Relaxed structures from a DFT study of these cases:
- C on O's site with added H near the interface of amorphous Al2O3 on amorphous InGaZn4O7
- C on O's site near the interface of amorphous Al2O3 on amorphous InGaZn4O7

They can include metastable forms and reference structures, such as a clean host or a free molecule. Learned potentials proposed many of the starting structures, and made any amorphous part.

A periodic cell (Al52CGa11In11O154Zn44, charge +2), relaxed in r2SCAN:
273
Lattice="11 0 0 0 11 0 0 0 25.5228" pbc="T T T"
O 2.201 0.321 0.031
Al 3.64 1.356 0.039
Zn 3.597 4.362 0.088
Zn 0.576 1.346 0.167
O 5.534 3.879 0.155
Zn 2.41 6.853 0.174
O 8.595 7.783 0.203
Al 10.699 4.612 0.355
Zn 5.093 8.678 0.362
Ga 6.672 0.515 0.5
Zn 10.554 7.921 0.495
O 7.025 9.749 0.586
In 7.577 5.862 0.67
O 3.198 8.802 0.774
Zn 8.646 2.319 1.39
O 5.978 7.256 1.42
O 2.989 5.612 1.453
O 3.969 1.888 1.698
O 10.448 1.579 1.807
O 7.793 3.974 2.041
O 6.891 1.373 2.108
In 7.713 8.481 2.15
In 5.75 3.219 2.228
O 10.842 4.508 2.151
O 0.772 7.658 2.194
Zn 4.44 6.588 2.373
Zn 1.322 5.787 2.543
O 8.529 6.588 2.586
Zn 2.325 8.874 2.566
Zn 10.667 10.914 2.74
Ga 3.033 0.975 3.008
O 9.503 9.393 2.98
O 1.657 10.678 3.04
Zn 0.326 2.804 3.153
O 4.915 4.931 3.26
In 8.936 4.829 3.62
Zn 10.483 7.779 3.672
O 3.742 7.943 3.651
O 6.902 9.65 3.679
Zn 6.284 0.686 3.836
O 2.156 2.437 3.805
O 4.357 0.041 3.877
O 5.495 2.567 4.322
O 1.95 5.492 4.427
Zn 5.161 9.088 4.386
In 3.458 3.898 4.528
Ga 8.626 10.082 4.608
O 10.184 3.371 4.704
Zn 5.806 5.801 4.744
O 10.278 0.22 4.768
O 9.93 6.323 5.003
O 0.921 8.435 5.029
Zn 1.06 10.398 5.036
Zn 2.59 7.312 5.128
O 7.567 5.014 5.3
O 7.657 0.523 5.361
O 6.423 7.415 5.533
Zn 4.17 0.592 5.737
In 0.366 4.856 5.711
O 8.957 8.692 5.764
Zn 9.439 1.653 5.882
Ga 8.191 6.879 5.904
O 4.668 4.695 6.002
In 6.438 3.28 6.127
O 4.913 9.782 6.24
O 2.356 0.139 6.292
O 1.746 3.551 6.649
In 10.716 8.036 6.752
Zn 6.564 10.894 6.841
O 3.295 7.583 6.923
O 5.332 1.543 6.96
Zn 1.514 1.635 7.076
O 8.212 2.6 7.136
Zn 5.49 8.156 7.108
O 0.494 6.123 7.44
Zn 2.957 9.534 7.377
O 10.678 1.375 7.605
O 8.86 7.021 7.713
Zn 4.489 5.343 7.773
O 0.956 9.191 7.952
Zn 2.07 6.931 8.285
O 6.732 9.679 8.318
O 5.831 3.935 8.36
Zn 4.505 2.36 8.517
Ga 1.837 3.909 8.473
O 5.572 6.793 8.509
Zn 9.769 2.812 8.585
Zn 0.01 10.749 8.64
Zn 7.187 2.58 8.813
O 2.615 2.222 8.868
Zn 10.002 5.73 8.909
O 2.997 5.184 9.06
In 8.17 8.474 9.173
O 4.024 9.697 9.206
Zn 6.914 5.54 9.325
O 0.244 3.975 9.369
O 8.544 4.43 9.35
Zn 4.517 7.818 9.693
O 9.43 10.085 9.703
Zn 5.677 10.562 9.822
O 5.736 1.559 9.893
O 8.589 2.028 10.137
O 2.538 7.627 10.059
O 1.06 0.091 10.298
O 10.527 7.039 10.26
O 7.562 7.021 10.46
In 2.534 9.692 10.698
Ga 8.449 0.323 10.812
In 2.22 1.735 10.962
Zn 3.485 5.138 11.112
Ga 1.095 7.16 11.147
Ga 8.408 3.684 11.174
O 7.005 10.289 11.247
Zn 0.371 4.351 11.335
Ga 5.446 2.557 11.42
O 3.721 3.205 11.424
O 6.577 4.058 11.422
Zn 10.579 9.864 11.412
O 5.07 7.549 11.594
O 3.565 0.2 11.735
Zn 9.007 6.904 11.719
O 9.606 4.928 11.838
C 4.837 6.39 11.971
O 1.089 8.79 12.019
O 0.706 2.615 12.1
O 1.671 5.663 12.086
O 9.622 0.338 12.216
O 9.306 8.625 12.642
O 8.482 2.664 12.887
Zn 6.446 5.395 12.938
Zn 7.568 9.481 12.96
O 5.673 1.616 13.083
Ga 10.189 1.893 13.058
Al 4.163 0.48 13.366
O 8.076 6.214 13.677
Zn 10.899 8.575 13.734
Zn 9.687 5.208 13.805
O 3.002 7.425 13.893
Al 1.916 5.997 14.015
O 3.195 1.656 14.138
Ga 7.151 2.38 14.118
Zn 1.556 2.683 14.119
Zn 4.348 3.213 14.131
O 2.782 4.412 14.226
O 0.184 6.672 14.199
O 0.221 1.192 14.345
Zn 4.836 6.85 14.27
O 6.325 8.216 14.277
O 4.237 9.979 14.342
O 10.632 3.714 14.393
O 6.231 4.017 14.386
O 7.187 10.587 14.567
O 1.235 9.581 14.774
Al 2.861 8.896 14.873
Al 7.684 7.286 15.047
Al 5.783 9.732 15.304
Al 0.381 10.965 15.509
O 7.838 1.844 15.74
Al 8.133 0.127 15.943
O 4.415 5.749 15.915
O 1.767 5.944 15.939
O 9.19 7.764 15.874
O 9.726 10.375 15.918
Al 0.133 6.72 16.044
Al 10.795 3.746 16.128
Al 2.922 4.435 16.125
Al 5.977 4.705 16.12
O 1.534 3.201 16.245
O 4.608 3.262 16.191
O 6.866 6.338 16.265
O 3.236 8.374 16.53
O 5.358 0.142 16.578
O 10.123 5.374 16.601
O 6.503 8.923 16.748
O 0.95 0.478 17.01
O 7.459 4.098 17.011
Al 9.804 8.97 17.002
Al 4.864 1.771 17.137
O 0.401 8.195 17.067
O 9.894 2.808 17.251
Al 3.576 6.514 17.425
Al 1.636 1.943 17.524
Al 8.003 2.442 17.544
Al 8.597 5.322 17.585
O 7.789 0.086 17.72
Al 6.493 7.47 17.845
Al 1.987 8.668 17.809
O 3.309 1.517 17.943
O 3.121 4.768 17.88
Al 6.145 10.268 18.025
O 6.19 2.326 18.213
O 5.095 6.516 18.41
O 7.846 6.589 18.584
O 2.491 7.223 18.622
O 9.499 9.434 18.679
O 2.272 10.04 18.834
O 1.139 2.938 18.894
O 8.817 1.914 19.146
Al 10.242 3.063 19.12
O 9.233 4.569 19.125
O 5.992 8.815 19.092
O 5.137 0.148 19.349
Al 8.989 0.153 19.273
Al 3.376 0.343 19.274
Al 2.544 4.189 19.439
Al 5.78 3.104 19.729
O 1.186 5.29 20.045
O 3.969 3.13 20.082
O 6.5 4.696 20.059
Al 5.238 5.934 20.094
O 0.764 8.411 20.139
Al 10.036 8.501 20.076
Al 8.237 5.614 20.181
O 10.711 0.257 20.258
Al 2.063 6.965 20.33
Al 1.219 10.141 20.426
O 9.385 6.987 20.487
O 3.606 5.605 20.63
Al 5.058 8.657 20.594
O 7.774 10.802 20.556
O 2.471 0.429 20.797
Al 6.138 0.367 20.914
O 10.604 3.031 20.947
O 3.322 8.357 20.978
O 5.919 2.094 21.164
O 5.876 7.17 21.203
Al 0.622 4.38 21.423
O 9.541 9.194 21.646
Al 10.78 1.431 21.681
O 5.304 9.999 21.675
Al 4.259 2.663 21.848
O 8.389 5.561 22.045
O 2.232 3.776 22.072
O 1.847 6.635 22.135
Al 9.04 7.312 22.202
Al 8.43 10.489 22.23
O 0.969 10.079 22.367
O 9.256 1.139 22.511
Al 3.316 5.361 22.517
Al 2.373 0.333 22.592
Al 2.979 8.101 22.741
O 3.978 1.173 22.778
O 4.742 4.115 22.81
O 6.853 0.346 22.972
O 1.089 1.624 22.963
O 10.824 4.824 22.966
O 7.651 7.952 23.026
Al 5.989 7.245 23.104
O 4.218 6.868 23.176
O 10.44 7.508 23.291
O 7.581 3.399 23.402
Al 8.987 4.594 23.353
Al 10.635 9.323 23.396
Al 5.083 10.579 23.397
Al 7.922 1.678 23.537
O 3.271 9.87 23.505
Al 0.808 6.377 23.649
Al 1.661 3.285 23.788
O 8.984 9.968 23.9
Al 6.066 4.236 23.995
O 2.322 5.132 24.119
O 5.775 8.897 24.097
O 6.536 5.904 24.234
O 1.925 7.901 24.196
Al 7.735 8.903 24.576
O 3.032 2.745 24.766
Al 2.124 9.578 25.024
O 5.068 0.422 25.09
O 0.414 3.19 25.119
O 9.098 4.775 25.129
O 0.307 9.563 25.112
O 8.042 1.483 25.262
O 0.39 6.175 25.45

A periodic cell (Al52CGa11In11O154Zn44, charge +1, net moment 1 μB), relaxed in r2SCAN:
273
Lattice="11 0 0 0 11 0 0 0 25.5228" pbc="T T T"
Al 3.636 1.368 0.013
Zn 3.579 4.402 0.048
Zn 0.562 1.341 0.181
O 5.524 3.9 0.156
O 8.569 7.761 0.174
Al 10.689 4.586 0.352
Zn 2.259 6.968 0.365
Zn 5.093 8.645 0.391
Ga 6.651 0.504 0.515
Zn 10.518 7.901 0.451
O 7.014 9.736 0.597
In 7.563 5.82 0.668
O 3.209 8.849 0.782
Zn 8.619 2.319 1.405
O 2.992 5.603 1.437
O 6.003 7.211 1.429
O 3.96 1.889 1.671
O 10.419 1.557 1.799
O 7.747 3.977 2.044
O 6.872 1.375 2.116
O 10.847 4.47 2.14
O 0.873 7.604 2.096
In 7.74 8.445 2.138
In 5.696 3.199 2.262
Zn 4.464 6.514 2.379
O 8.657 6.577 2.536
Zn 1.354 5.692 2.573
Zn 2.374 8.886 2.608
Zn 10.665 10.89 2.733
Ga 3.053 0.964 2.996
O 9.542 9.334 2.99
O 1.662 10.685 2.973
Zn 0.323 2.767 3.159
O 4.87 4.868 3.312
Zn 10.519 7.679 3.534
In 8.937 4.806 3.61
O 3.793 7.907 3.618
O 6.966 9.593 3.678
Zn 6.325 0.615 3.823
O 2.152 2.411 3.788
O 4.394 10.971 3.776
O 5.433 2.484 4.397
O 1.937 5.473 4.444
Zn 5.234 9.005 4.399
Ga 8.675 10.015 4.638
O 10.179 3.36 4.698
In 3.412 3.846 4.657
O 10.302 0.18 4.761
Zn 5.754 5.779 4.794
O 0.975 8.437 4.861
O 9.941 6.36 4.998
Zn 1.114 10.403 4.981
Zn 2.625 7.277 5.076
O 7.562 5.01 5.249
O 7.685 0.466 5.332
O 6.404 7.415 5.511
Zn 4.29 0.617 5.627
In 0.351 4.846 5.737
Zn 9.417 1.622 5.851
Ga 8.176 6.858 5.867
O 8.944 8.701 5.936
O 2.438 0.221 6.149
O 4.647 4.707 6.067
In 6.429 3.282 6.151
O 4.985 9.787 6.196
O 1.807 3.536 6.598
In 10.849 8.054 6.606
O 3.289 7.69 6.84
Zn 6.615 10.834 6.833
Zn 1.452 1.621 6.929
O 5.378 1.477 7.039
O 8.182 2.5 7.118
Zn 5.354 8.115 7.125
Zn 2.93 9.61 7.304
O 0.572 6.205 7.409
O 10.665 1.436 7.567
O 8.695 6.769 7.701
O 0.933 9.357 7.773
Zn 4.653 5.188 7.941
O 6.196 4.055 8.214
Zn 2.296 6.87 8.257
Ga 1.926 3.788 8.447
O 6.767 9.688 8.365
Zn 4.193 1.248 8.537
Zn 9.684 2.848 8.504
O 5.631 6.81 8.489
Zn 0.016 10.829 8.613
Zn 6.971 2.351 8.716
Zn 7.303 5.603 8.769
O 2.501 2.073 8.879
Zn 10.232 5.708 8.874
In 8.336 8.481 8.93
O 3.036 5.11 9.019
O 3.885 10.283 8.985
O 8.774 4.437 9.343
O 0.36 3.983 9.371
O 9.441 10.098 9.66
O 5.662 1.455 9.906
Zn 5.669 10.345 9.889
O 2.51 7.657 9.995
O 8.496 1.99 10.07
O 10.495 7.085 10.23
O 1.03 0.014 10.314
O 7.581 7.127 10.339
Zn 5.632 7.404 10.326
In 2.627 9.648 10.572
Ga 8.399 0.283 10.741
In 2.134 1.684 10.985
Zn 3.31 5.057 11.022
Ga 8.403 3.649 11.052
Ga 1.099 7.206 11.088
Zn 0.305 4.365 11.322
O 6.973 10.288 11.317
Ga 5.385 2.527 11.367
O 3.652 3.163 11.448
O 6.587 3.963 11.399
Zn 10.627 9.874 11.351
Zn 9.007 6.957 11.639
O 3.505 0.167 11.744
C 4.691 6.318 11.673
O 9.518 4.944 11.853
O 1.118 8.799 12.014
O 0.602 2.604 12.085
O 1.595 5.701 12.098
O 9.55 0.272 12.181
O 9.329 8.612 12.655
O 5.135 6.088 12.819
O 8.46 2.657 12.92
Ga 10.118 1.815 12.99
Zn 6.902 5.074 12.964
Zn 7.669 9.57 13.001
O 5.6 1.629 13.094
Al 4.086 0.52 13.355
O 8.129 6.274 13.735
Zn 10.96 8.62 13.688
Zn 9.793 5.341 13.787
O 3.006 7.499 13.944
Al 1.95 6.049 14.024
O 3.092 1.703 14.093
Ga 7.12 2.27 14.133
Zn 1.47 2.763 14.094
Zn 4.308 3.242 14.067
O 2.765 4.451 14.248
O 0.246 6.759 14.288
O 6.334 8.314 14.267
O 0.074 1.302 14.41
O 10.76 3.911 14.443
O 6.242 3.96 14.421
O 4.22 10.053 14.363
Zn 4.819 7.061 14.583
O 7.196 10.696 14.584
O 1.219 9.696 14.752
Al 2.828 8.993 14.875
Al 7.66 7.354 15.062
Al 5.774 9.823 15.296
Al 0.343 0.039 15.521
O 7.832 1.878 15.807
Al 8.127 0.164 16.009
O 4.383 5.724 15.961
O 1.85 5.994 16.032
O 9.102 7.814 15.956
O 9.713 10.414 15.953
Al 2.946 4.408 16.142
Al 5.97 4.715 16.111
Al 0.232 6.757 16.109
O 4.585 3.263 16.178
Al 10.84 3.833 16.166
O 6.728 6.408 16.195
O 1.545 3.22 16.286
O 3.222 8.465 16.524
O 5.363 0.197 16.585
O 10.195 5.459 16.698
O 6.406 8.948 16.74
O 0.936 0.517 17.026
O 7.481 4.197 17.007
Al 9.795 9.002 17.022
O 0.41 8.264 17.066
Al 4.863 1.806 17.154
O 9.889 2.918 17.268
Al 3.499 6.464 17.447
Al 8.013 2.546 17.541
Al 1.64 1.967 17.554
Al 8.665 5.353 17.637
O 7.765 0.025 17.761
Al 6.439 7.478 17.82
Al 2.001 8.718 17.809
O 3.115 4.728 17.925
O 3.312 1.533 17.964
Al 6.112 10.271 18.032
O 6.202 2.388 18.208
O 5.045 6.533 18.415
O 7.805 6.599 18.557
O 2.451 7.247 18.62
O 9.519 9.454 18.703
O 1.129 2.934 18.938
O 2.267 10.068 18.861
O 8.821 1.916 19.107
Al 10.238 3.078 19.14
O 5.968 8.819 19.096
O 9.211 4.584 19.18
Al 8.972 0.157 19.276
Al 3.375 0.37 19.303
O 5.139 0.174 19.361
Al 2.541 4.189 19.5
Al 5.778 3.108 19.747
O 1.154 5.308 20.05
O 3.973 3.107 20.106
O 6.479 4.708 20.068
Al 5.208 5.938 20.084
Al 10.029 8.522 20.099
Al 8.185 5.641 20.198
O 0.754 8.425 20.168
O 10.706 0.273 20.277
Al 2.035 6.984 20.335
Al 1.211 10.158 20.448
O 9.329 7.023 20.482
O 3.581 5.587 20.621
Al 5.048 8.649 20.598
O 7.779 10.808 20.575
O 2.471 0.438 20.823
Al 6.143 0.362 20.934
O 10.566 3.038 20.963
O 3.317 8.346 20.984
O 5.937 2.093 21.176
O 5.871 7.16 21.192
Al 0.59 4.391 21.425
Al 10.768 1.44 21.696
O 9.553 9.208 21.672
O 5.304 9.988 21.679
Al 4.273 2.645 21.864
O 2.207 3.778 22.035
O 8.381 5.571 22.051
O 1.84 6.645 22.138
Al 9.037 7.315 22.215
Al 8.428 10.49 22.251
O 0.966 10.087 22.386
O 9.249 1.14 22.534
Al 3.297 5.35 22.513
Al 2.366 0.334 22.618
O 3.985 1.158 22.787
O 4.73 4.109 22.805
Al 2.979 8.081 22.759
O 6.846 0.336 22.976
O 1.086 1.634 22.954
O 10.801 4.829 22.965
O 7.637 7.973 23.005
Al 5.986 7.234 23.097
O 4.221 6.844 23.158
O 10.446 7.505 23.294
O 7.564 3.394 23.392
Al 8.972 4.588 23.353
Al 10.629 9.323 23.402
Al 5.076 10.558 23.406
Al 7.905 1.676 23.549
O 3.272 9.849 23.497
Al 0.828 6.366 23.668
Al 1.655 3.287 23.775
O 8.975 9.964 23.919
Al 6.052 4.234 23.998
O 2.289 5.108 24.088
O 5.763 8.877 24.11
O 6.547 5.897 24.21
O 1.941 7.875 24.229
Al 7.712 8.9 24.574
O 3.046 2.76 24.734
Al 2.127 9.578 25.019
O 5.061 0.413 25.086
O 0.413 3.176 25.108
O 9.083 4.737 25.13
O 0.306 9.547 25.114
O 8.013 1.481 25.271
O 0.354 6.152 25.436
O 2.19 0.339 25.472

A periodic cell (Al52CGa11In11O154Zn44, net moment 2 μB), relaxed in r2SCAN:
273
Lattice="11 0 0 0 11 0 0 0 25.5228" pbc="T T T"
Al 3.631 1.353 0.026
Zn 3.571 4.395 0.053
Zn 0.56 1.332 0.199
O 5.518 3.889 0.157
O 8.567 7.75 0.168
Al 10.684 4.574 0.35
Zn 2.236 6.975 0.395
Zn 5.089 8.63 0.383
Ga 6.644 0.492 0.52
Zn 10.514 7.895 0.453
O 7.012 9.724 0.582
In 7.561 5.806 0.671
O 3.208 8.849 0.788
Zn 8.609 2.299 1.419
O 2.983 5.595 1.44
O 5.998 7.197 1.423
O 3.955 1.862 1.685
O 10.411 1.541 1.803
O 7.742 3.97 2.043
O 6.87 1.353 2.123
O 10.844 4.459 2.135
O 0.873 7.595 2.086
In 7.737 8.438 2.131
In 5.695 3.187 2.272
Zn 4.46 6.504 2.386
O 8.659 6.571 2.541
Zn 1.347 5.676 2.589
Zn 2.373 8.882 2.628
Zn 10.675 10.883 2.76
Ga 3.045 0.948 3.027
O 9.536 9.331 2.971
O 1.655 10.669 3.002
Zn 0.304 2.757 3.166
O 4.853 4.857 3.317
Zn 10.496 7.663 3.525
In 8.916 4.797 3.629
O 3.791 7.895 3.623
O 6.954 9.587 3.662
O 2.135 2.402 3.789
O 4.379 10.967 3.816
Zn 6.3 0.614 3.855
O 5.477 2.487 4.376
Zn 5.261 8.945 4.439
O 1.922 5.455 4.457
Ga 8.65 10.013 4.623
O 10.156 3.339 4.697
In 3.392 3.825 4.662
O 10.281 0.165 4.775
Zn 5.723 5.748 4.822
O 0.944 8.395 4.846
O 9.926 6.333 5.012
Zn 1.07 10.354 5.05
Zn 2.61 7.272 5.08
O 7.546 5.006 5.269
O 7.666 0.442 5.367
O 6.348 7.387 5.547
Zn 4.258 0.51 5.693
In 0.334 4.805 5.748
Zn 9.41 1.586 5.904
Ga 8.131 6.864 5.877
O 8.906 8.669 5.872
O 4.622 4.663 6.072
O 2.405 0.18 6.191
In 6.427 3.234 6.152
O 5.037 9.749 6.204
O 1.79 3.518 6.63
In 10.78 7.981 6.581
O 3.257 7.693 6.845
Zn 6.617 10.793 6.893
O 5.364 1.445 7.046
Zn 1.441 1.595 6.98
O 8.177 2.484 7.153
Zn 5.321 8.125 7.223
O 0.537 6.16 7.418
Zn 2.793 9.561 7.417
O 10.647 1.448 7.622
O 8.683 6.824 7.719
O 0.794 9.39 7.652
Zn 4.621 5.102 7.949
O 6.194 4.016 8.187
Zn 2.291 6.766 8.213
O 6.725 9.618 8.421
Zn 4.171 1.135 8.549
Ga 1.899 3.756 8.489
O 5.586 6.726 8.509
Zn 9.63 2.869 8.557
Zn 6.906 2.307 8.735
Zn 7.275 5.616 8.684
Zn 10.997 10.814 8.65
O 2.482 2.036 8.877
Zn 10.205 5.723 8.907
O 3.854 10.24 8.962
O 3.04 5.053 9.069
In 8.339 8.507 9.053
O 0.315 3.975 9.39
O 8.706 4.515 9.394
O 9.432 10.165 9.721
O 5.63 1.356 9.912
O 2.426 7.645 9.876
O 8.414 2.101 10.108
Zn 5.676 10.137 10.053
O 10.472 7.097 10.257
O 1.109 10.898 10.299
Zn 5.574 7.066 10.421
O 7.559 7.169 10.43
In 2.821 9.547 10.685
Ga 8.454 0.403 10.815
In 2.047 1.624 10.968
Ga 1.114 7.209 11.046
Ga 8.322 3.771 11.107
Zn 3.517 5.024 11.075
O 6.278 4.016 11.242
O 4.762 8.615 11.238
Zn 0.362 4.416 11.338
Ga 5.22 2.353 11.358
Zn 10.705 9.96 11.424
O 7.056 10.424 11.417
O 3.543 3.07 11.481
C 5.504 5.216 11.563
Zn 9.014 6.994 11.695
O 3.495 0.249 11.821
O 9.55 4.985 11.872
O 1.765 5.717 12.033
O 1.192 8.771 12.027
O 0.651 2.675 12.136
O 9.664 0.442 12.2
O 9.438 8.682 12.646
O 8.361 2.729 12.816
Zn 7.809 9.649 13.018
O 5.581 1.694 13.144
Ga 10.122 2.016 13.104
Zn 6.538 5.674 13.133
Zn 4.807 8.096 13.052
Al 4.092 0.525 13.429
Zn 0.062 8.571 13.676
Zn 9.736 5.311 13.815
O 8.148 6.359 13.796
O 3.112 7.504 13.857
Al 2.054 6.057 13.995
Ga 7.102 2.484 14.124
Zn 1.556 2.685 14.103
Zn 4.326 3.248 14.099
O 2.747 4.41 14.234
O 0.276 6.671 14.223
O 6.392 8.329 14.169
O 0.188 1.226 14.347
O 3.162 1.635 14.32
O 4.281 9.956 14.323
O 10.479 3.688 14.395
O 6.232 4.132 14.389
O 7.243 10.656 14.617
O 1.297 9.616 14.808
Al 2.896 8.885 14.951
Al 7.648 7.418 15.133
Al 5.835 9.792 15.306
Al 0.417 0.005 15.505
O 7.821 1.917 15.743
O 9.166 7.818 15.948
O 9.764 10.428 15.944
Al 8.192 0.214 15.966
O 4.377 5.682 16.022
O 1.86 6.029 15.979
Al 10.753 3.75 16.114
Al 2.961 4.442 16.144
Al 5.929 4.779 16.112
Al 0.208 6.73 16.067
O 4.613 3.228 16.151
O 1.493 3.256 16.247
O 6.852 6.389 16.291
O 5.348 0.138 16.576
O 10.143 5.405 16.593
O 3.261 8.424 16.594
O 6.515 8.914 16.714
O 0.957 0.526 17.016
O 7.427 4.158 17.022
Al 9.835 9.016 17.014
Al 4.852 1.776 17.116
O 0.421 8.221 17.079
O 9.862 2.831 17.257
Al 3.548 6.474 17.425
Al 1.638 1.993 17.522
Al 7.975 2.518 17.549
Al 8.579 5.385 17.56
O 7.788 0.086 17.72
Al 6.455 7.469 17.842
Al 2 8.671 17.843
O 3.306 1.535 17.946
O 3.081 4.717 17.931
Al 6.146 10.277 18.013
O 6.178 2.334 18.204
O 5.059 6.542 18.449
O 7.815 6.611 18.607
O 2.47 7.205 18.634
O 9.514 9.461 18.693
O 1.111 2.93 18.921
O 2.264 10.056 18.851
O 8.79 1.935 19.147
Al 10.221 3.082 19.119
O 9.217 4.594 19.102
O 5.981 8.83 19.073
O 5.133 0.156 19.346
Al 8.981 0.173 19.275
Al 3.368 0.365 19.28
Al 2.526 4.177 19.495
Al 5.765 3.09 19.73
O 3.961 3.093 20.104
O 6.482 4.682 20.061
O 1.154 5.298 20.061
Al 5.217 5.918 20.098
O 0.76 8.423 20.145
Al 10.033 8.51 20.081
Al 8.219 5.625 20.171
O 10.703 0.275 20.267
Al 2.046 6.962 20.339
Al 1.211 10.154 20.436
O 9.385 6.992 20.486
O 3.588 5.572 20.638
Al 5.048 8.641 20.578
O 7.774 10.798 20.557
O 2.471 0.431 20.81
Al 6.134 0.351 20.914
O 10.554 3.044 20.952
O 3.322 8.334 20.984
O 5.928 2.079 21.165
O 5.874 7.16 21.189
Al 0.585 4.384 21.43
Al 10.76 1.445 21.684
O 9.546 9.197 21.652
O 5.305 9.978 21.667
Al 4.271 2.632 21.856
O 2.199 3.766 22.039
O 8.381 5.555 22.032
O 1.841 6.639 22.142
Al 9.047 7.3 22.205
Al 8.424 10.481 22.236
O 0.964 10.076 22.371
O 9.244 1.132 22.523
Al 3.297 5.335 22.516
Al 2.363 0.324 22.605
O 3.98 1.146 22.78
O 4.727 4.09 22.807
Al 2.985 8.067 22.76
O 1.081 1.624 22.941
O 6.845 0.324 22.969
O 10.794 4.824 22.966
O 7.645 7.953 23
Al 5.989 7.221 23.089
O 4.225 6.828 23.158
Al 8.962 4.582 23.348
O 10.451 7.5 23.287
O 7.56 3.381 23.389
Al 10.63 9.314 23.393
Al 5.074 10.55 23.398
Al 7.903 1.663 23.549
O 3.269 9.839 23.491
Al 0.831 6.357 23.672
Al 1.656 3.272 23.777
O 8.974 9.954 23.904
Al 6.048 4.22 24
O 2.286 5.092 24.088
O 5.763 8.864 24.098
O 6.552 5.881 24.201
O 1.95 7.861 24.236
Al 7.713 8.888 24.565
O 3.042 2.745 24.743
Al 2.127 9.568 25.019
O 5.056 0.404 25.081
O 0.407 3.163 25.103
O 9.079 4.728 25.125
O 0.306 9.535 25.101
O 8.005 1.47 25.271
O 0.345 6.142 25.432
O 2.183 0.328 25.47
